{"formula": "Zn2Fe(PO4)2", "sg": "P21/c", "xc": "r²SCAN+U", "largest atom-resolved magnetic moment [μ_B]": 3.42, "net magnetization [T]": 0.00, "energetic preference for ferromagnetism over the lowest-lying alternative ordering [meV per magnetic atom]": -2}
{"formula": "NbSi31", "sg": "Cm", "xc": "r2SCAN", "remark": "the magnetic order is undecided", "largest atom-resolved magnetic moment [μ_B]": 0.54, "net magnetization [T]": 0.02, "energetic preference for ferromagnetism over the lowest-lying alternative ordering [meV per magnetic atom]": -2}